DFT results

| compound | system | functional | remark | result |
|---|---|---|---|---|
| the aqueous equilibrium [Fe(H2O)6]³⁺ + HS⁻ ⇌ [Fe(HS)(H2O)5]²⁺ + H2O | ligand, in any protonation state: sulfide | LC-ωPBE-D3(BJ)/SMD//B3LYP-D4 with no outer waters | the same calculation in ωB97M-V/SMD missed its lab check; the method's mean absolute error on like measurements is 8.8 log units | binding constant expressed as log10 K at 25 °C 23.8 |
| [Ni(C2H8N2)(H2O)4]²⁺ + C2H8N2 = [Ni(C2H8N2)2(H2O)2]²⁺ + 2 H2O (aqueous) | ligand, in any protonation state: ethylenediamine | PBE0-D3(BJ)/SMD//B3LYP-D4 with 12 explicit outer waters | the same calculation in ωB97M-V/SMD missed its lab check; the method's mean absolute error on like measurements is 2.2 log units; a structure keeps a stray imaginary mode | binding constant expressed as log10 K at 25 °C 10.3 |
| ligand substitution [Fe(H2O)6]³⁺ + C2H3O3⁻ → [Fe(C2H3O3)(H2O)4]²⁺ + 2 H2O in water | ligand, in any protonation state: glycolate | ωB97M-V/SMD//B3LYP-D4 with no outer waters | this method missed its lab check; the method's mean absolute error on like measurements is 8.1 log units | binding constant expressed as log10 K at 25 °C 14.1; ΔG°_rxn(25 °C) -80.7 kJ/mol |
| the aqueous equilibrium [Fe(H2O)6]²⁺ + C3H3N2⁻ ⇌ [Fe(C3H4N2)(OH)(H2O)4]⁺ + H2O | ligand, in any protonation state: imidazole | ωB97M-V/SMD//B3LYP-D4 with no outer waters | this method missed its lab check; the method's mean absolute error on like measurements is 8.1 log units | binding constant expressed as log10 K at 25 °C 10.8; ΔG°_rxn(25 °C) -61.6 kJ/mol |
| complexation reaction [TeF4(H2O)] + F⁻ ⇌ [TeF5]⁻ + H2O in aqueous solution | - | PBE0-D3(BJ)/SMD//B3LYP-D4 with no outer waters | the same calculation in ωB97M-V/SMD missed its lab check; the method's mean absolute error on like measurements is 8.8 log units | binding constant expressed as log10 K at 25 °C 20.5 |
| the aqueous equilibrium [Ce(H2O)9]⁴⁺ + C3H2O4²⁻ ⇌ [Ce(C3H3O4)(OH)(H2O)6]²⁺ + 2 H2O | ligand, in any protonation state: malonate | ωB97M-V/C-PCM//B3LYP-D4 with no outer waters | the same calculation in ωB97M-V/SMD missed its lab check | binding constant expressed as log10 K at 25 °C 49.1 |
| formation of [Cd(HO2)2(H2O)4] from [Cd(HO2)(H2O)5]⁺ and HO2⁻ in aqueous solution with loss of H2O | ligand, in any protonation state: peroxide | PBE0-D3(BJ)/SMD//B3LYP-D4 with no outer waters | the same calculation in ωB97M-V/SMD missed its lab check; the method's mean absolute error on like measurements is 8.8 log units; a structure keeps a stray imaginary mode | binding constant expressed as log10 K at 25 °C 6.9 |
| the aqueous equilibrium [Ga(H2O)6]³⁺ + CN⁻ ⇌ [Ga(CN)(H2O)5]²⁺ + H2O | ligand, in any protonation state: cyanide | DLPNO-CCSD(T)/CBS//B3LYP-D4 plus ωB97M-V/SMD solvation with no outer waters | the same calculation in ωB97M-V/SMD missed its lab check; the method's mean absolute error on like measurements is 9.5 log units | binding constant expressed as log10 K at 25 °C 15.9 |
| the aqueous equilibrium [Co(H2O)6]²⁺ + NH3 ⇌ [Co(NH3)(H2O)5]²⁺ + H2O | - | ωB97M-V/SMD//B3LYP-D4 with no outer waters | this method missed its lab check; the method's mean absolute error on like measurements is 8.1 log units | binding constant expressed as log10 K at 25 °C 4.8; ΔG°_rxn(25 °C) -27.5 kJ/mol |
| the aqueous equilibrium [Ce(H2O)8]³⁺ + HPO4²⁻ ⇌ [Ce(HPO4)(H2O)8]⁺ | ligand, in any protonation state: phosphate | ωB97M-V/SMD//B3LYP-D4 with no outer waters | this method missed its lab check; the method's mean absolute error on like measurements is 8.1 log units | binding constant expressed as log10 K at 25 °C 13.9; ΔG°_rxn(25 °C) -79.4 kJ/mol |
| [Sr(H2O)9]²⁺ + NH2OH = [Sr(NH2OH)(H2O)7]²⁺ + 2 H2O (aqueous) | ligand, in any protonation state: hydroxylamine | r²SCAN-D4/SMD//B3LYP-D4 with 12 explicit outer waters | the same calculation in ωB97M-V/SMD missed its lab check; the method's mean absolute error on like measurements is 1.9 log units | binding constant expressed as log10 K at 25 °C 1.8 |
| aqueous complexation of [Zn(H2O)6]²⁺ by C6H5O7³⁻ yielding [Zn(C6H5O7)(H2O)3]⁻ plus 3 H2O | ligand, in any protonation state: citrate | ωB97M-V/SMD//B3LYP-D4 with 12 explicit outer waters | this method missed its lab check; the method's mean absolute error on like measurements is 1.8 log units | binding constant expressed as log10 K at 25 °C 10.8; ΔG°_rxn(25 °C) -61.5 kJ/mol |
| [Sn(H2O)5]²⁺ + C2H3N3 = [Sn(C2H3N3)(H2O)3]²⁺ + 2 H2O (aqueous) | ligand, in any protonation state: 1,2,4-triazole | ωB97M-V/C-PCM//B3LYP-D4 with no outer waters | the same calculation in ωB97M-V/SMD missed its lab check | binding constant expressed as log10 K at 25 °C 1.2 |
| I⁻ coordination to the [Ag(H2O)5]⁺ cation in water, giving neutral [AgI(H2O)] with loss of 4 H2O | - | ωB97M-V/C-PCM//B3LYP-D4 with no outer waters | the same calculation in ωB97M-V/SMD missed its lab check; a structure keeps a stray imaginary mode | binding constant expressed as log10 K at 25 °C 9.2 |
| the aqueous equilibrium [Zn(H2O)6]²⁺ + C3H3NS ⇌ [Zn(C3H3NS)(H2O)5]²⁺ + H2O | ligand, in any protonation state: thiazole | ωB97M-V/C-PCM//B3LYP-D4 with no outer waters | the same calculation in ωB97M-V/SMD missed its lab check | binding constant expressed as log10 K at 25 °C 1.4 |
| complexation reaction [CoCl2(H2O)4] + Cl⁻ ⇌ [CoCl3(H2O)3]⁻ + H2O in aqueous solution | - | ωB97M-V/SMD//B3LYP-D4 with no outer waters | this method missed its lab check; the method's mean absolute error on like measurements is 8.1 log units | binding constant expressed as log10 K at 25 °C 4.1; ΔG°_rxn(25 °C) -23.6 kJ/mol |